At the SevenNet-0 (machine-learned potential) level, TiPt5Au3 (Imm2) shows a mean atomic volume of 16 Å³/atom.
According to r2SCAN meta-GGA, a Se_At center in K₂LaO₆At (Fm3̄m, #225) (on 1 of 4 sublattice sites) has a lattice parameter a of 8.597 Å, a ⟨d_NN⟩ (dopant site, 6-fold coordination) of 1.824 Å and a relative variation of the volume per atom of -2.492 %.